crystal	space group	theory	density-of-states mass of the electrons [mₑ]	density-of-states mass of the holes [mₑ]
tetragonal CdGeIn2N4	I-42m	r2SCAN, without spin-orbit coupling, at 300 K	0.07	1.49
Cd2TeSe	P-4m2	r2SCAN+rVV10, without spin-orbit coupling, at 300 K	0.09	1.35